DFT results

1. Hf$_3$Pd$_2$Sn$_3$ (P$\bar{6}$2m): r²SCAN+SOC average volume per atom 20 Å^3/atom
2. Li$_2$SnGeS$_4$ (Cm): HSE06 (remark: doubtful) m$_h$* (harmonic average over directions) 0.652 m_0
3. Hf$_4$BP$_3$ (Pm$\bar{3}$m), at p = 4.5 GPa: PET-OMAD-S (machine-learned potential) average volume per atom 16 Å^3/atom
4. BiTe (Fm$\bar{3}$m): SCAN average DOS within approximately ±0.2 eV of the Fermi level 0.672 states/eV per atom, mean carrier speed at the Fermi energy 13.96 10⁵ m/s
5. Li2PbSnS2Se2 (P2), P2 order with 44% unlike pairs: PBEsol (remark: doubtful) average electron effective mass 0.28 m_0
6. Hf$_2$FeSi (Pmmn): r2SCAN formation energy from the elements -0.5 eV atom⁻¹
7. HfCo2Sn (P42/mmc), spins alternating (100) planes: PBEsol average DOS within approximately ±0.4 eV of the Fermi level 0.893 states/eV per atom, largest on-site spin moment 0.000 Bohr magnetons, E − E(FM start) -1.10 meV per Co atom
8. FeCu$_3$F$_7$ (Cmmm): TPSS (remark: doubtful: the cells may be in different spin or electronic states, so their differences needn't come from the stated change) average DOS within approximately ±0.4 eV of the Fermi level 0.557 states/eV per atom, spin polarisation near the Fermi level -91.17 %, largest on-site spin moment 4.022 Bohr magnetons
9. TiNb$_2$TaC$_4$ (P2/m): LDA average DOS within approximately ±0.2 eV of the Fermi level 0.344 states/eV per atom
10. MoPt$_2$Al$_4$ (R$\bar{3}$m), in the unit cell of CrPt$_2$Al$_4$: PBEsol+DMFT max. long-lived d moment (PM state) 0.439 Bohr magnetons, maximum short-time (τ = 0) d-shell moment 1.788 Bohr magnetons, quasiparticle mass enhancement 1.209
11. Hf$_6$CoSe$_2$ (P$\bar{6}$2m): rVV10 computed energy gap 0.0 eV
12. Co$_4$Al$_3$Ge (Pmmm): PBEsol lattice constant a 2.849 Å, unit cell dimension b 3.995 Å, c-axis lattice parameter 7.987 Å, mass per unit volume 7.112 g cm⁻³, nearest-neighbor distance averaged over all atoms 2.426 Å, minimum first-shell coordination distance d$_{min}$ of Al 2.422 Å